We ran r2SCAN+rVV10 on PbS (space group Pnma, No. 62) (300 K) and found that its median free path (heat carriers) is 8.5 nm, its median speed (heat carriers) is 1.5 km/s and its median lifetime (heat carriers) is 6.8 ps.
We ran r2SCAN meta-GGA on BaY2O4 (space group Pnma) (at 300 K) and found that its cubic forces at classical thermal displacements percent of harmonic is 15, its four phonon percent of heat carrying phonons scattering is 5 and its tunnelling percent of conductivity is 7.
When mobile electrons in Sr3TeS2 (space group P-3m1, No. 164) is calculated with HSE06 with spin–orbit coupling, the Seebeck coefficient at 600 K (doping 1e+18 per cm³) is -580 μV/K, the Seebeck coefficient at 600 K (doping 1e+19 per cm³) is -382 μV/K, the Seebeck coefficient at 600 K (doping 1e+20 per cm³) is -194 μV/K and the Seebeck coefficient at 600 K (doping 1e+21 per cm³) is -58 μV/K.
We ran r2SCAN+U+rVV10 on C3H9F6N3O2V2 (space group P2221, No. 17) (remark: has imaginary modes; without LO-TO splitting) and found that its top optical phonon is 3380 cm⁻¹.
When SnGeS2 (space group Pmn21) is calculated with r2SCAN+rVV10 and r2SCAN, the strongest Raman line is 206 cm-1, the strongest Raman line percent of area is 23, the strongest Raman line efficiency is 14000 ×10⁻⁹ per cm per sr, the total Raman efficiency is 61000 ×10⁻⁹ per cm per sr and the mean electronic permittivity is 11.97.
When MnSc2TeO8 (space group Cmmm) is calculated with r2SCAN+U, the rms displacement at 298 K (Te, a) is 0.050 Å, the rms displacement at 298 K (Te, b) is 0.056 Å, the rms displacement at 298 K (Te, c) is 0.046 Å, the rms displacement at 298 K (O, a) is 0.075 Å, the rms displacement at 298 K (O, b) is 0.081 Å and the rms displacement at 298 K (O, c) is 0.065 Å.
When Zr2FePtSb2 (space group I-42d) is calculated with r2SCAN meta-GGA (remark: without LO-TO splitting), the top optical phonon is 249 cm⁻¹.
When mobile electrons in ZnP2 (space group Pna21, No. 33) is calculated with HSE06 with spin–orbit coupling, the Seebeck coefficient at 900 K (doping 1e+18 per cm³) is -669 μV/K, the Seebeck coefficient at 900 K (doping 1e+19 per cm³) is -471 μV/K, the Seebeck coefficient at 900 K (doping 1e+20 per cm³) is -277 μV/K and the Seebeck coefficient at 900 K (doping 1e+21 per cm³) is -107 μV/K.